Computed values

We ran HSE06 on Al substituting for Fe (15-fold site) in Fe5Si3 [P63/mcm] (1 in 20) (remark: doubtful) and found that its net magnetic moment of the simulation cell (spin only) is 40.64 μ_B.
We ran PET-OMAD-S (machine-learned potential) on SiGe2 [C2221] and found that its formation energy from the elements is 0.14 eV atom⁻¹.